rigid-ion Morse (force field) run on LiNbO3-type ZnGeO3 (R3c), (11-20) surface, 7.5 Å film finished: surface energy = 1.85 J/m2
r2SCAN+D3(BJ)-ATM run on (11-20) In2Ga2AlAs5 surface (R3m, rhombohedral), 4.1 Å film (remark: doubtful: it includes the strain energy of another functional's geometry) finished: surface energy = 0.61 J/m2
DFT (PBEsol) run on (010) PdIn2 surface (I4/mmm, tetragonal), 7.3 Å film finished: surface energy = 0.82 J/m2
DFT (LDA) run on (11-20) Mg2AsCl surface (R3m, rhombohedral), 10.9 Å film (remark: doubtful: it includes the strain energy of another functional's geometry) finished: surface energy = 0.05 J/m2